| Compound | Symmetry | Functional | Electron effective mass [electron masses] |
|---|---|---|---|
| tetragonal Au2SrBa4O8 | I4/mmm, tetragonal | r2SCAN meta-GGA | 0.68 |
| Ra2VCl6 | P21/c | r²SCAN+U+rVV10 | 0.62 |
| monoclinic AgInS2O8 | C2/m, monoclinic | r2SCAN meta-GGA | 0.50 |
| orthorhombic AgTe3I | Pmna, orthorhombic | r²SCAN+rVV10 | 0.55 |
| tetragonal Al2CaSe4 | P4/nbm, tetragonal | r²SCAN+rVV10 | 0.42 |
| rhombohedral Ac3CmZr4O14 | R-3m, rhombohedral | r2SCAN meta-GGA | 0.91 |
| monoclinic ammonium hexachloropalladate | P21/c, monoclinic | r²SCAN+rVV10 | 0.76 |
| monoclinic CrZnAs2O7 | P21/c, monoclinic | r²SCAN+U | 0.39 |